- a-Al2O3 slab with 7.2 surface OH per nm², reaction MoCl5 → MoCl4* + Cl* at a full inhibitor layer of butylsilane (bound by SiH3(nBu) + H* → SiC4H11* + H2; 2.7 per nm²), 1.11 nm² cell: rev-vdW-DF2//r2SCAN+rVV10 (remark: not checked against measurements; an unconfirmed saddle; one patch of a glass that a learned potential made; the slab has a lower form) transition-state energy (relative to the separated reactants) 0.04 eV, activation barrier (from the adsorbed state) 0.91 eV, shift of the transition-state energy by the inhibitor (inhibited less uninhibited surface, each at its best site) 1.45 eV